When the (100) surface of YRh2Zn2 (space group P4/mbm) (18.0 Å film) is calculated with r2SCAN+D3(BJ), the work function φ is 4.4 eV.
When the (001) CaPtGe surface (space group No. 198) (film thickness 9.6 Å) is calculated with PBEsol, the work function φ is 3.9 eV.
We ran r2SCAN on a two-dimensional crystal of HfMoSn2Se8 (space group No. 12) (2 ML) (remark: not the ground state) and found that its work function φ is 6.0 eV.
We ran LDA on the (100) surface of LaPtRhGe2 (space group P4/nmm) (8.5 Å film) and found that its work function φ is 4.3 eV.
We ran HSE06 on a slab model of the (110) surface of MgY2Au (roughly 8 angstroms thick) and found that its work function φ is 3.6 eV.
When a slab model of the (10-10) surface of TaW6 (slab thickness ca. 10 Å, Miller indices {541} referred to the underlying cubic lattice) is calculated with HISS, the work function φ is 4.7 eV.
When the (100) BaPd2P4 surface (space group No. 139) (film thickness 3.4 Å) is calculated with PBEsol, the work function φ is 4.7 eV.
We ran r2SCAN on the (110) surface of Fe8Ga (space group I4/mmm) (6.0 Å film) and found that its work function φ is 4.7 eV.
When the (110) surface of ScZrRuGa (space group P4mm) (9.2 Å film) is calculated with HSE06, the work function φ is 4.2 eV.
We ran optB88-vdW on the (311) L1₂-ordered Pt3Ag surface (film thickness 4.8 Å) and found that its work function φ is 5.4 eV.
When the (110) surface of MgHfCuZn (space group F-43m) (9.0 Å film) is calculated with PBEsol, the work function φ is 4.3 eV.
When the (10-10) Ta2NbP3 surface (space group No. 155) (film thickness 4.9 Å) is calculated with PBEsol, the work function φ is 4.4 eV.